DFT results

r2SCAN with HSE06 band edges predicts that F substituting for O in alpha-quartz SiO2 in #154 has a (1+/1−) charge transition level above the VBM of 5.22 eV and a (1+/1−) charge transition level below the CBM of 2.56 eV.
r2SCAN predicts that CeCo4B4-type Rh4YB4 (001) (top layer Rh2B2, then Rh2B2) has a workfunction of 4.8 eV.